DFT results

* 2H-AlN, at a pressure of 4.5 GPa: GGA-PBEsol lattice constant a 3.093 Å, cell parameter along the c axis 4.943 Å, mass density 3.324 g/cm3, mean NN distance 1.878 Å, shortest Al–X distance (X in the first shell) 1.878 Å, longest Al–X distance (X = first-shell neighbor) 1.890 Å [experiment: AlN (wurtzite, P63mc) at ambient pressure: a = 3.11, c = 4.98 Å (300 K), density 3.26 g/cm³ (300 K)]